Simulation summary

## InGaAl2O6 (R3, No. 146), R3 ordering, 88% unlike pairs
PBE0@PBE results
calculated Eg: 5.62 eV

## rock-salt lithium chloride, -1.6% [001] uniaxial strain
GGA-PBEsol results
calculated Eg: 6.40 eV
measured: unstrained LiCl (rock salt, Fm-3m): band gap = 9.4 eV (mostly low-temperature values)

## HfGeSi2O8 (Imm2, No. 44), pressure: 10 GPa
r²SCAN results
calculated Eg: 3.75 eV

## Ag6InSn (P4/mmm), -1.5% biaxial strain in the (001) plane
LDA results
calculated Eg: 0.00 eV

## In3AlN4 (Pc, No. 7)
r²SCAN results
calculated Eg: 0.82 eV

## wurtzite CdSe (P63mc), +1.6% biaxial strain in the (0001) plane
GGA-PBEsol results
calculated Eg: 0.48 eV
measured: unstrained CdSe (P63mc): band gap = 1.74 eV (300 K)

## Sc4InN5 (I4/mmm, No. 139)
GGA-PBE results
calculated Eg: 0.24 eV

## ZnN4H8Br2 (C2/m, No. 12), -1% (001) biaxial strain
HSE06@PBE results
calculated Eg: 5.76 eV

## Mg2Cd4ZnS7 (R-3m)
HSE results
calculated Eg: 1.47 eV

## Si5GeN8 (Pm), -1.6% biaxial strain in the (100) plane
GGA-PBEsol results
calculated Eg: 4.12 eV

## InGa2PBi2 (I-4m2), +1% uniaxial strain along [100]
LDA results
calculated Eg: 0.00 eV

## HfZrGe2O8 (P422, No. 89), cell parameters taken from HfZrTi2O8
GGA-PBEsol results
calculated Eg: 3.30 eV

## SnSi6C7 (R3m), +3% uniaxial strain along [11-20], other dimensions held
GFN1-xTB (tight binding) results
calculated Eg: 1.95 eV

## ZnSnO2 (P4mm, No. 99)
HSE06@PBE results
calculated Eg: 2.19 eV

## Hf2P2S (P-3m1)
GW (G₀W₀@PBE) results
calculated Eg: 0.32 eV

## InGaAl2N4 (P-42m, No. 111), pressure: 5 GPa
GW (G₀W₀@PBEsol) results
calculated Eg: 2.91 eV